{"formula": "gaseous GeMe3(Me-amd)⁺", "case": "doublet, cation of: (N,N'-dimethylacetamidinato)trimethylgermane", "xc": "ωB97X-D3(BJ)", "largest C-Ge-N angle [degrees]": 152, "N-Ge-N angle [degrees]": 50}
{"formula": "amorphous Si2N2O with 1.7 NH2, 3.4 OH and 3.4 NH per nm²", "case": "reaction N-H* + Si3H8 → N-SiH(SiH3)2* + H2, 1.18 nm² cell", "xc": "r²SCAN+rVV10", "remark": "not checked against measurements; its edge-sharing tetrahedra may be unusually reactive; one patch of a glass that a learned potential made; the slab has a lower form", "reaction energy (from the separated reactants to the adsorbed products) [eV]": -0.66, "reaction energy (from the separated reactants to the separated products) [eV]": -0.63, "desorption energy of the gaseous product [eV]": 0.03}
{"formula": "non-crystalline Al2O3 with 7.2 surface OH groups per square nanometer", "case": "reaction O-H* + AlMe2(OiPr) → O-AlMe2* + iPrOH (AlMe2(OiPr) = isopropoxodimethylaluminium) at a full inhibitor layer of (dimethylamino)trimethylsilane (bound by SiMe3(NMe2) + H* → SiC3H9* + C2H7N; 2.7 per nm²), 1.11 nm² cell", "xc": "HSE06-D3(BJ)//r²SCAN+rVV10", "remark": "not checked against measurements; one patch of a glass that a learned potential made; the slab has a lower form", "reaction energy (from the separated reactants to the adsorbed products) [eV]": -1.27, "reaction energy (from the separated reactants to the separated products) [eV]": -0.37}
{"formula": "an adlayer of atomic O on Co/Si-terminated CoSi2(110)", "case": "1.21 nm² cell", "xc": "harmonic free energies on r²SCAN+rVV10//rev-vdW-DF2", "remark": "not checked against measurements; rough, and ignores reactions; a lower bound, as no denser layer was counted", "equilibrium coverage (200 °C, under 10 Pa of O2) [per nm²]": 19.8, "equilibrium coverage (300 °C, under 10 Pa of O2) [per nm²]": 19.8, "equilibrium coverage (400 °C, under 10 Pa of O2) [per nm²]": 19.8}
{"formula": "SiH2I adsorbed on Ru/Si-terminated CsCl-type RuSi(110) precovered with 6.2 CO per nm²", "case": "0.97 nm² cell", "xc": "r²SCAN+rVV10//rev-vdW-DF2", "remark": "the same calculation in rev-vdW-DF2 missed its lab check on clean surfaces", "formation energy (against SiH4(g), HI(g) and H2(g)) [eV]": -2.16, "change in adsorption energy from the clean surface (positive if weaker) [eV]": 0.25}
{"formula": "rs-AlN with 16.7 cation% Sc", "case": "stress-free, one quasi-random Al40Sc8N48 cell", "xc": "DFT-LDA", "lattice constant a [Å]": 4.097}
{"formula": "fully H-covered 4H-SiC(000-1) (one adatom on each surface C site)", "case": "O atom (in OH; bonded to H, and to C of the surface) of reacted atomic O (turned into OH (with H from the slab, on C)), coverage 1.02 per nm²", "xc": "HSE06 ΔSCF on r²SCAN+rVV10 geometries", "remark": "not checked against measurements; other products may be lower", "core-level O 1s binding-energy shift (relative to O bonded to 2 H in gaseous H2O) [eV]": -3.88}
{"formula": "low-density a-InGaZnO4 (ρ = 5.24 g/cm³)", "case": "In atom (bonded to 5 O; to 4 O without the defect; 3.75 Å from the defect) at an O vacancy holding one H (charge -1; as H on metal; the missing O was bonded to 1 In, 1 Ga and 1 Zn; nearest metals Zn at 1.6 Å, Ga at 2.1 Å, In at 2.7 Å, In at 3.6 Å and In at 3.7 Å)", "xc": "r2SCAN meta-GGA", "remark": "not checked against measurements; a learned potential made the glass; metals trap two of the electrons, and in HSE06 such forms are almost never as stable as charge +1; includes a lasting rearrangement of the glass; without the cell's charged background, about 0.2 eV higher per unit of positive charge; with the core hole its sign may differ", "initial-state In 1s binding-energy shift (relative to its element's mean in the defect-free film) [eV]": -0.32, "initial-state In 1s binding-energy shift (relative to the same atom without the defect) [eV]": -0.47}